| compound | space group | theory | remark | calculated bandgap energy [eV] |
|---|---|---|---|---|
| NiTi2P2 | Pmn21 | DFT-PBEsol | - | 0.0 |
| TaSCl3 | C2/m | DFT-HSE06 | - | 1.7 |
| YCaCs2Br6 | P-3m1 | DFT-HSE06 | - | 1.4 |
| Pb2O5Se | C2/m | r2SCAN+rVV10 | - | 2.8 |
| LuF3 | R-3c | r2SCAN+rVV10 | - | 6.7 |
| EuAl(BO3)2 | R-3 | DFT-r2SCAN | - | 0.4 |
| BaSO4 | P-1 | DD-r2SCANH with spin-orbit coupling | - | 9.9 |
| PrKSiS4 | P21 | HSEsol | 4f levels left out | 3.5 |
| KCrO2 | I-42d | DFT-HSE06 | - | 1.4 |
| wulfenite (MoPbO4) | I41/a | r2SCANh | - | 3.7 |
| KGaH4 | Cmcm | DFT-r2SCAN | - | 5.6 |
| MgBaSi2O6 | I4/m | DFT-r2SCAN | - | 4.1 |
| WCoTlKO6 | Imm2 | r2SCAN+U | - | 0.0 |
| FeNa2O3 | C2 | DFT-HSE06 | - | 2.0 |
| RbTlO | C2/m | DFT-HSE06 | - | 1.9 |
| NaSi2N3 | Cmc21 | DFT-HSE06 | - | 5.8 |